Calculated properties

r²SCAN predicts that the (11-20) surface of BaTiH4 (R-3m) (8.6 Å film) has a surface energy of -0.14 J/m2.

vdW-DF3-opt2 gives Cd substituting for Ga (Cd_Ga) in hexagonal Au9Ga2Bi (P6/mmm) (1 in 6) a density of states within about 0.4 eV of the Fermi level of 0.308 states/eV per atom.